Relaxed structures from a DFT study of the aqueous cleavage of the Si-H bond of Si(SiH3)(OH)2-H (a cluster model of silicon) by water (helped by NH3); 3 further explicit waters

They can include metastable forms and fragments. Learned potentials proposed many of the starting structures.

The reactants' complex (17 H, 1 N, 6 O and 2 Si atoms, singlet), relaxed in B3LYP-D4 in a continuum of water:
26
pbc="F F F"
O -0.025 -1.78 -1.789
Si 1.098 -0.593 -1.466
O 1.195 -0.21 0.096
Si 0.517 1.333 -2.71
H 2.368 -1.176 -1.99
O 0.383 -2.021 1.852
N -0.615 1.391 1.193
O -2.114 -0.994 1.774
O 3.347 0.881 1.23
O -2.521 -1.057 -0.941
H -0.953 -1.559 -1.518
H -1.344 0.744 1.544
H -0.784 1.891 -2.234
H 0.368 1.067 -4.17
H 1.528 2.421 -2.566
H 0.863 -1.858 2.677
H 0.753 -1.358 1.193
H -1.028 2.038 0.513
H -0.228 1.931 1.973
H 0.154 0.792 0.726
H -1.247 -1.462 1.911
H -2.739 -1.376 2.409
H 2.554 0.481 0.772
H 3.589 1.642 0.682
H -2.675 -0.138 -1.206
H -2.446 -1.029 0.044

The products' complex (17 H, 1 N, 6 O and 2 Si atoms, singlet), relaxed in B3LYP-D4 in a continuum of water:
26
pbc="F F F"
O 0.793 0.532 2.326
Si 0.564 -0.478 1.017
O 2.038 -1.227 0.952
Si -1.106 -2.055 1.529
H -1.816 2.166 1.644
O 0.171 0.312 -0.321
N 0.528 2.888 -0.6
O 0.739 -0.838 -2.643
O -2.42 0.64 -0.971
O 2.415 -2.592 -1.393
H 0.059 1.13 2.532
H 2.212 -1.767 0.14
H -0.741 -2.918 2.689
H -2.402 -1.4 1.866
H -1.364 -2.963 0.375
H -0.015 3.383 0.115
H -1.684 2.629 2.235
H 0.405 1.808 -0.479
H 0.199 3.182 -1.526
H 1.515 3.148 -0.503
H -0.082 -1.217 -2.991
H 0.479 -0.389 -1.784
H -2.833 1.043 -0.193
H -1.47 0.506 -0.705
H 2.022 -3.478 -1.368
H 1.795 -2.048 -1.942

An intermediate (17 H, 1 N, 6 O and 2 Si atoms, singlet), relaxed in B3LYP-D4 in a continuum of water:
26
pbc="F F F"
O 1.158 -0.65 1.287
Si 1.763 0.128 -0.12
O 1.992 -1.456 -0.939
Si 0.346 0.766 -1.906
H 3.239 0.379 -0.097
O -2.661 0.125 0.476
N -1.101 2.295 1.375
O 1.458 1.789 0.588
O -0.016 -3.146 -1.496
O -1.133 -2.086 0.825
H 0.93 -0.019 1.987
H 2.72 -1.981 -0.573
H 1.166 1.399 -2.985
H -0.682 1.785 -1.544
H -0.385 -0.353 -2.567
H -2.148 -0.721 0.584
H -1.168 2.397 2.393
H -1.447 3.155 0.936
H -1.695 1.487 1.066
H -0.087 2.133 1.095
H -0.898 -2.529 -0.023
H 2.12 2.064 1.241
H -0.435 -2.827 -2.309
H 0.742 -2.514 -1.335
H -0.299 -1.611 1.06
H -3.479 -0.008 0.978

An intermediate (17 H, 1 N, 6 O and 2 Si atoms, singlet), relaxed in B3LYP-D4 in a continuum of water:
26
pbc="F F F"
O 1.479 0.604 0.915
Si 1.248 0.561 -0.741
O -0.365 0.447 -0.952
Si 2.077 2.522 -1.717
H -1.429 -1.593 -0.854
O 0.623 -3.005 -1.173
N -1.491 -1.746 1.736
O 2.057 -0.717 -1.381
O -2.048 2.113 0.428
O -0.756 0.85 2.561
H 2.386 0.627 1.256
H -0.863 -0.52 -0.912
H 1.372 3.71 -1.165
H 3.532 2.681 -1.442
H 1.882 2.507 -3.191
H -0.253 -2.526 -1.072
H 0.546 -3.491 -2.008
H -2.416 -2.035 2.071
H -0.793 -2.427 2.055
H -1.253 -0.794 2.113
H 1.616 -1.609 -1.335
H -1.489 -1.71 0.672
H -2.961 1.84 0.25
H -1.49 1.535 -0.148
H 0.107 0.81 2.093
H -1.319 1.365 1.939
